First-principles data

compound; symmetry; theory; mean atomic volume [Å³/atom]
Cu4SnN4; P-43m, #215; DFT (PBEsol); 11.9